1. monoclinic hafnium dioxide in P2₁/c, monoclinic, pair made of S substituting for O and Sc substituting for Hf (S_O–Sc_Hf), charge state +3, 3-fold coordinated O site, C1 symmetry: PBEsol at r²SCAN's lattice mean S–O distance (defect S to 2 O neighbours) 1.664 Å